Calculated properties

1. Cu2ZnIn2S5 in C2221: the study of doping limits (r2SCAN+rVV10, against HSE06's band edges) E_F − E_V at the p-type doping limit 0.19 eV, E_C − E_F at the n-type doping limit 0.23 eV, minimum of the electron and hole doping limits 0.19 eV